Simulation summary

Calculations on K2Na2HgAs2 (R-3m) with mBEEF yield an electron effective mass of 0.29 mₑ. Calculations on tetragonal RuPtAl<sub>2</sub> (P4/mmm, no. 123) with r2SCAN meta-GGA yield a mass density of 10.68 g cm⁻³, an average nearest-neighbour interatomic distance of 2.606 Å, an average nearest-neighbor distance around Ru (CN = 8) of 2.606 Å and an average nearest-neighbor distance around Pt (CN = 8) of 2.606 Å. Calculations on cubic YScCuNi (F-43m, no. 216) with DFT (PBEsol) yield a C<sub>44</sub> of 26.82 GPa, an intraband plasma frequency ω<sub>p</sub> (isotropic average) of 5.279 eV, a ⟨ρλ⟩ (orientational average) of 8.708 10⁻¹⁶ Ω m², a VRH Poisson's ratio of 0.356, a longitudinal acoustic velocity (polycrystalline average) of 4.744 km/s and a polycrystalline transverse sound velocity of 2.240 km/s. Calculations on monoclinic Gd<sub>3</sub>Na<sub>2</sub>InS<sub>6</sub> (C2/m, no. 12) with r2SCAN meta-GGA yield an atomic volume of 24.6 Å3/atom. With HSE06 hybrid DFT, we obtain for ε-Ti2N (P42/mnm) (+1.5% uniaxial strain along [110]) a calculated VBM–CBM gap of 0.00 eV. Calculations on tetragonal AgCuSc<sub>2</sub>Se<sub>4</sub> (I-42m, no. 121) with evGW0@r2SCAN yield a calculated VBM–CBM gap of 2.53 eV. With PET-OMAD-S (machine-learned potential), we obtain for trigonal MoSi<sub>5</sub>C<sub>6</sub> (P3m1, no. 156) an E<sub>f</sub> of -0.09 eV/atom. With MACE-MPA-0 (machine-learned potential), we obtain for tetragonal Au<sub>3</sub>AgNi<sub>2</sub> (P4/mmm, no. 123) an atomic volume of 15.6 Å3/atom. Calculations on NbWAlCu (Pmm2) with DFT (PBEsol) yield an atomic volume of 15.0 Å3/atom. Calculations on orthorhombic BaSr<sub>2</sub>CaO<sub>4</sub> (Cmmm, no. 65) ((001) in-plane biaxial strain of -0.8%) with HSE06+BSE yield a refractive index n at 589 nm with electron-hole interaction of 2.100. With DFT-LDA, we obtain for orthorhombic MgRhZn (Amm2, no. 38) ((100) in-plane biaxial strain of +3%) a calculated VBM–CBM gap of 0.00 eV. With r2SCAN+D4, we obtain for monoclinic Sr<sub>2</sub>ThAg<sub>2</sub>S<sub>5</sub> (C2/m, no. 12) an electron effective mass of 0.59 mₑ. Calculations on orthorhombic Cs<sub>2</sub>TiSe<sub>3</sub> (Cmcm, no. 63) (constrained to the Cs<sub>2</sub>ZrSe<sub>3</sub> lattice) with HSE06 hybrid DFT (remark: without LO-TO splitting) yield a highest-frequency Γ mode without LO–TO splitting of 359 cm-1. Calculations on GaBNAs (P-6m2) with HSE06+D3 (remark: doubtful: two programs disagree under rev-vdW-DF2) yield a lattice constant c of 7.227 Å. With LAK, we obtain for hexagonal Ti<sub>4</sub>CuC<sub>2</sub>Sb (P-6m2, no. 187) a mean density of states in a window of roughly ±0.2 eV centred on E<sub>F</sub> of 0.637 states/eV per atom. Calculations on tetragonal Rh<sub>2</sub>CuSi<sub>2</sub> (P4/mbm, no. 127) with r2SCAN+rVV10 yield an atomic volume of 13.0 Å3/atom. With OFR2, we obtain for orthorhombic Sc<sub>4</sub>InN<sub>5</sub> (Immm, no. 71) (remark: doubtful: it includes the strain energy of another functional's geometry) an E<sub>f</sub> of -1.71 eV/atom. Calculations on tetragonal SrIrFeB<sub>2</sub> (I-4m2, no. 119) with r2SCAN meta-GGA yield a mass density of 7.684 g cm⁻³, an average nearest-neighbour interatomic distance of 2.299 Å, a lattice constant a of 3.800 Å, a lattice constant c of 10.69 Å and a mean bond length between the Fe site and its 4 nearest neighbours of 2.053 Å. Calculations on triclinic In<sub>4</sub>S<sub>2</sub>Te<sub>3</sub>Se (P1, no. 1) with HSE06 hybrid DFT (remark: doubtful: it includes the strain energy of another functional's geometry) yield a mixing enthalpy with respect to Imm2 In<sub>2</sub>STe<sub>2</sub> and Imm2 In<sub>2</sub>SSe<sub>2</sub> of 4.383 meV/atom. With PBEsol+SOC, we obtain for orthorhombic SrCd<sub>2</sub>O<sub>3</sub> (Cmmm, no. 65) a calculated VBM–CBM gap of 0.00 eV. Calculations on tetragonal HfAg<sub>5</sub> (P4/mmm, no. 123) ((001) in-plane biaxial strain of +1%) with r2SCAN+SOC yield a calculated VBM–CBM gap of 0.00 eV. Calculations on monoclinic AgAuSe (P2<sub>1</sub>/m, no. 11) with DD-RSH-CAM yield a calculated VBM–CBM gap of 2.12 eV. Calculations on YZr2N3 (I4/mmm) (+1% biaxial strain in the (001) plane, other dimensions held) with HSE06 hybrid DFT (remark: without LO-TO splitting) yield a highest-frequency Γ mode without LO–TO splitting of 516 cm-1. Calculations on orthorhombic Ca<sub>2</sub>ScSe<sub>3</sub> (Immm, no. 71) with r2SCAN meta-GGA yield an atomic volume of 23.8 Å3/atom.